* amorphous InGaZnO₄ (a-InGaZnO₄), O atom (neighbours Ga at 1.93 Å (which has 4 O), In at 2.16 Å (5 O), In at 2.17 Å (6 O), In at 2.34 Å (6 O); 2.5 Å from the defect) at an O vacancy (charge 0; the missing O was bonded to 3 In and 1 Ga; nearest metals In at 1.8 Å, In at 2.0 Å, In at 2.2 Å, Ga at 2.4 Å and Ga at 3.3 Å), broadening of 1 eV, energy axis shifted so the ZnO peak matches experiment: r²SCAN with half a core hole (remark: not checked against measurements; a learned potential made the glass) peak cross-section of the O K-edge absorption (1st of 3 peaks) 1.14 Mb, peak cross-section of the O K-edge absorption (2nd of 3 peaks) 0.91 Mb, peak cross-section of the O K-edge absorption (3rd of 3 peaks) 0.89 Mb